[PBEsol+D3(BJ)] Au2Al2S2TeSe [P1]: computed electronic band gap = 1.62 eV
[r2SCAN] Ta2PtGa3 [R-3m, #166]: D_calc = 13.76 g/cc, average nearest-neighbor distance = 2.660 Å, a = 5.118 Å, c = 12.23 Å, average of the 6 shortest interatomic distances from the Ga site = 2.545 Å